Calculated properties

beta-Ga2O3 (space group C2/m), Fe on Ga's site next to Li on Ga's site, in its lowest form at each charge by r²SCAN (remark: the supercell may bias an open shell's anisotropy; not checked against measurements) → strain derivative of the defect formation energy, dE_f/dε, for biaxial tension in the (001) plane, q = -2, E_F at the VBM -77 meV/%, strain sensitivity of the charged-state formation energy at the VBM, q = -2, uniaxial tensile stress along [100], signed per unit tensile strain -21 meV/%
NH2O⁻ attack on the germanium model cluster Ge(GeH3)3-H in water with cleavage of the Ge–H bond, direct mechanism with no adduct intermediate, 3 additional explicit waters, etchant concentration 1 mol/L by LC-ωPBE-D3(BJ)/SMD//B3LYP-D4 (remark: this method missed its lab check) → complexation free energy at 25 °C (reactant complex minus separated reactants) 24.2 kJ mol⁻¹, transition-state Gibbs energy with respect to the separated reactants at 25 °C (Ge-O bond forming, Ge-H bond breaking, hydrogen transfer) 126.4 kJ mol⁻¹, free energy of the product complex with respect to the isolated reactants at 25 °C 46.0 kJ mol⁻¹
polar orthorhombic Hf0.5Zr0.5O2(111) thin film (space group Pca2_1) with rhodium (111) top and bottom electrodes shorted together, 6 cation planes thick, ordered alloy, fcc Rh strained to fit the film, abrupt single-domain model, polarization counted from cubic fluorite, with 1/2 N added for each outermost cation at its top interface, polarized away from the top interface, planes counted from the interface that the polarization points away from by r2SCAN+rVV10 (remark: not checked against measurements) → average atoms-in-molecules (AIM) charge per cation in cation layer 1 2.64 e, average atoms-in-molecules (AIM) charge per cation in cation layer 2 2.68 e, average atoms-in-molecules (AIM) charge per cation in cation layer 3 2.67 e, average atoms-in-molecules (AIM) charge per cation in cation layer 4 2.67 e, average atoms-in-molecules (AIM) charge per cation in cation layer 5 2.67 e, average atoms-in-molecules (AIM) charge per cation in cation layer 6 2.55 e
gaseous TeCl(OSiMe3), name: chloro(trimethylsiloxo)tellurium by binary-encounter-Bethe (BEB) theory on G0W0 levels//ωB97X-D3(BJ) (remark: not checked against measurements) → Maxwellian electron-impact ionization rate coefficient at T_e = 2 eV 8.3e-16 m³/s, Maxwellian electron-impact ionization rate coefficient at T_e = 3 eV 5.8e-15 m³/s, Maxwellian electron-impact ionization rate coefficient at T_e = 5 eV 3.5e-14 m³/s, Maxwellian electron-impact ionization rate coefficient at T_e = 10 eV 1.7e-13 m³/s